Computed values

At the DFT-PBEsol level, β-Mg2P2O7 shows a formation energy of -2.7 eV per atom.
According to DFT-PBE, ErS (Fm-3m) (remark: not the ground state) has a formation energy of -2.1 eV per atom.
At the rev-vdW-DF2 level, WMo3Te8 (Pmm2) shows a formation energy of -0.2 eV per atom.
At the DFT-PBE level, Ge3C (No. 164) shows a formation energy of 0.6 eV per atom.
At the DFT-r2SCAN level, Cd3Se2Te (No. 186) shows a formation energy of -0.7 eV per atom.
At the MACE-MPA-0 (machine-learned potential) level, Hf2CoPd3Si4 (No. 21) shows a formation energy of -0.7 eV per atom.
At the DFT-PBE level, an atomically thin sheet of BN shows a formation energy of -1.3 eV per atom.
At the DFT (LDA) level, VW3S7Se (No. 156) (remark: doubtful: it includes the strain energy of another functional's geometry) shows a formation energy of -1.0 eV per atom.
As measured, Na2CO3 (C2/m) has a formation enthalpy of -1130 kJ/mol (298 K). According to rSCAN, Na2CO3 (C2/m) (remark: doubtful: it includes the strain energy of another functional's geometry) has a formation energy of -1.9 eV per atom.
At the PBE+U level, AgVTiO4 (Cmcm) shows a formation energy of -2.3 eV per atom.
According to DFT-r2SCAN, HfGeN2 (No. 12) has a formation energy of -0.9 eV per atom.
According to DFT-r2SCAN, MgZnO2 (No. 8) has a formation energy of -2.3 eV per atom.
According to DFT (LDA), Cd4P2Se (No. 187) has a formation energy of 0.0 eV per atom.
At the PET-OMat-S (machine-learned potential) level, ZrCo6Ge4Si2 (No. 187) shows a formation energy of -0.4 eV per atom.
According to DFT-PBEsol, Os2CdZn4Ga (R-3m) (remark: doubtful: it includes the strain energy of another functional's geometry) has a formation energy of 0.3 eV per atom.
At the TPSS level, V4CN3 (No. 221) shows a formation energy of -0.9 eV per atom.
At the MACE-MPA-0 (machine-learned potential) level, CaCo2Ge2 (No. 139) shows a formation energy of -0.5 eV per atom.
According to DFT-PBE, Ta2Co3Ge (No. 194) has a formation energy of -0.3 eV per atom.
According to DFT-PBEsol, P3-type NaCoO2 has a formation energy of -1.4 eV per atom.
At the DFT (LDA) level, Cd5MgS5Se (P3m1) (remark: doubtful: it includes the strain energy of another functional's geometry) shows a formation energy of -0.8 eV per atom.
According to revPBE, Ca3Zn4Sb4 (No. 71) (remark: doubtful: it includes the strain energy of another functional's geometry) has a formation energy of -0.4 eV per atom.
According to DFT-PBEsol, Mg2CdWTe6 (No. 59) has a formation energy of -0.1 eV per atom.
According to DFT-PBE, BaCaHf2O6 (No. 25) (remark: doubtful: it includes the strain energy of another functional's geometry) has a formation energy of -3.4 eV per atom.
According to MACE-MPA-0 (machine-learned potential), Be2CrCo (Fm-3m) has a formation energy of -0.1 eV per atom.